Ge(100)-(2×1), with one SH and one H on each dimer, and every SH on the same side of the row, band of the umbrella of CH3 bonded to N (6 modes per cell) at the reacting site after the step S-H* + Hf(NMe2)4 → S-Hf(NMe2)3* + HNMe2, 1.3 nm² cell / rev-vdW-DF2 (remark: the product may have lower forms) / harmonic wavenumber (intensity-weighted mean) 1408 cm-1
amorphous indium gallium zinc oxide with an atomic ratio of In:Ga:Zn = 1:3:2, O atom (bonded to 1 In, 1 Ga and 2 Zn; 3.85 Å from the defect) at interstitial H (charge -1; as a hydroxyl; nearest metals Ga at 2.3 Å, Zn at 2.5 Å, Zn at 3.0 Å, In at 3.2 Å and Zn at 3.4 Å) / r2SCAN meta-GGA (remark: not checked against measurements; a learned potential made the glass; metals trap two of the electrons, and in HSE06 such forms are almost never as stable as charge +1; without the cell's charged background, about 0.2 eV higher per unit of positive charge; with the core hole its sign may differ) / initial-state O 1s binding-energy shift (relative to its element's mean in the defect-free film) 0.59 eV / initial-state O 1s binding-energy shift (relative to the same atom without the defect) 0.34 eV
Ir(111), with a quarter layer of O in fcc hollows (2×2), F atom (bonded to Ta, and to Ir of the surface; one of 2 alike) of intact adsorbed TaF5, coverage 0.98 per nm² / RPBE ΔSCF on r2SCAN+rVV10 geometries (remark: not checked against measurements; a bond of the surface opens) / core-level F 1s binding-energy shift (relative to F bonded to Ta in gaseous TaF5, a mean over 5 such atoms, after adding the adsorbate-free surface's work function) -3.82 eV
α-Al₂O₃ (space group R-3c), substitutional Au impurity at the Al site (Au_Al), charge 0, spin 1, about C3 symmetry, nucleus: Au with 6 O at 2.06 to 2.16 Å, part of the defect and with the most spin / HSE06 hybrid DFT / net spin on the atom (in its Voronoi cell) 0.967 electrons / net s spin on the atom (in its PAW sphere) -0.022 electrons / net p spin on the atom (in its PAW sphere) -0.017 electrons / net d spin on the atom (in its PAW sphere) 0.982 electrons
gas-phase dissociative electron attachment e⁻ + Cu(dmae)2 → Cu(dmae)⁻ + dmae, dmae: 2-dimethylaminoethoxo / r2SCAN-D4//ωB97X-D3(BJ) (remark: not checked against measurements) / thermochemical threshold energy at 0 K 3.12 eV
GaSb (space group F-43m), interstitial hydrogen at the 30° Shockley partial with an gallium core, Burgers vector 1/6⟨112⟩, line along ⟨110⟩, glide plane (111), core structure: glide set, with its core atoms paired along the line, one defect per 17.3 Å of line / HSE06 on r2SCAN geometries (remark: the same calculation in r2SCAN missed its lab check in Si; includes the potential of a charged line, which depends on the cell; an electronic state is unsure) / binding energy to the dislocation (positive if they attract, Fermi level 0.1 eV above the valence band) 1.33 eV / binding energy to the dislocation (positive if they attract, Fermi level 0.69 eV above the valence band) 0.93 eV
shorted BaTiO₃-based FeCAP (P4mm phase, (001) orientation) with Pt(001) electrodes, 17 cation planes thick, ending in BaO, at -3% biaxial strain, fcc Pt strained to fit the film, abrupt single-domain model / r2SCAN+rVV10 (remark: this method missed its lab check; includes any change in the interface's bonding) / change in the electron barrier on polarization switching (pointing away from the electrode minus toward it) -0.30 eV / effective screening length -0.024 Å
normal Si-O bond close to the Si(001)/HfO₂ interface, 0.4 Å into the Si from interface 1, the upper (001) face of Si against HfO2, total charge 0, reaction: Si-O + H2 → Si-H + H-O / HSE06 hybrid DFT (remark: one path at one site in one model; not checked against measurements) / energy of the initial state relative to the neutral site alone and H2 in the gas 0.46 eV / energy of the transition state relative to the neutral site alone and H2 in the gas 2.59 eV / energy of the final state relative to the neutral site alone and H2 in the gas 2.42 eV
vitreous Al₂SiO₅, reaction Al-O + H2 → Al-H + H-O of one molecule with one Al-O bond, at one 1.87 Å bond picked as typical, with the attacked Al bonded to 5 O, and the leaving O to 4 Al at angles of 84°, 123° and 138° to the bond / PBE0-D3(BJ) on r2SCAN+rVV10 geometries (remark: not checked against measurements; a learned potential made the glass; the search is unsure in glasses with a metal) / energy of the molecule beside the bond before it reacts (relative to the free gas and the empty glass) 0.20 eV
alpha-quartz GeO₂, Hf–Si defect pair (Hf_Ge–Si_Ge), charge +1, spin 1/2, about C1 symmetry, nucleus: Ge with 4 O at 1.73 to 1.76 Å, 3.48 Å from the atom with the most spin / HSE06 hybrid DFT (remark: HSE06, which gave the structure, may spread the hole too far; the isotropic part lacks core polarization) / principal ⁷³Ge hyperfine value (smallest in size) 2.86 MHz / principal ⁷³Ge hyperfine value (middle in size) 3.09 MHz / principal ⁷³Ge hyperfine value (largest in size) 3.22 MHz
vacant O site in amorphous In–Ga oxide (In:Ga = 1:5), mean over sites / r2SCAN meta-GGA (remark: a learned potential made the glass; not checked against measurements; the RPA puts such levels lower in energy) / transition level below conduction band (+2/0) -0.11 eV
Rh (space group Fm-3m), cleavage through a sheet of Pt on Rh sites in the (111) plane, 4.0 Pt per nm² or 1 per 4 primitive cells of the plane, neutral cell, cut between atomic planes 2.19 Å apart / RPBE on rescaled r2SCAN geometries (remark: the same calculation in r2SCAN missed its lab check; may be of another magnetic state) / change in the relaxed work of separation per Pt atom (its segregation energy from the crystal to the new surface, negative if it embrittles) -0.35 eV / relative change in the relaxed work of separation (from the pure crystal's) -5.9 %
TaN (space group P-62m), (10-10) surface, ε-phase structure, 18.0 Å slab, with a stepped cut in a cell of 2.91 × 10.40 Å, on one of the slab's two faces, for the Ta atom 1.53 Å below the outermost atom / r2SCAN meta-GGA (remark: r2SCAN probably overstates the clean faces' magnetism; may depend on the slab's thickness) / Bader charge 1.38 e / shortest Ta-N distance 2.13 Å
α-quartz SiO₂(0001) with 9.7 geminal SiOH/nm², band of the rock of CH3 bonded to Si (mixed with the antisymmetric Si-C stretch of CH3 bonded to Si; the 2nd highest in wavenumber of 3 such; 2 modes per cell) at the reacting site after the step O-H* + SiMe3(NMe2) → O-SiMe3* + HNMe2, 1.4 nm² cell / rev-vdW-DF2 (remark: such values missed their lab check in r2SCAN+rVV10; the product may have lower forms) / harmonic wavenumber (intensity-weighted mean) 748 cm-1
amorphous oxide of In and Ga in the atomic ratio 2:1, O atom (neighbours Ga at 1.81 Å (which has 4 O), Ga at 1.90 Å (4 O), In at 2.13 Å (6 O); 3.4 Å from the defect) at an O vacancy (charge 0; the missing O was bonded to 1 In and 2 Ga; nearest metals In at 1.5 Å, Ga at 1.9 Å, In at 3.2 Å, Ga at 3.2 Å and Ga at 3.4 Å) / HSE06 on r2SCAN geometries (remark: such values missed their lab check; a learned potential made the glass; includes a lasting rearrangement of the glass) / quadrupole coupling C_Q of ¹⁷O 5.58 MHz / field-gradient asymmetry η 0.65
monoclinic ZrO2 (space group P21/c), interstitial W / r2SCAN meta-GGA (remark: the spin is unsure; a lower state may be missing) / local moment on the W atom (charge -1, in its PAW sphere) 0.70 μB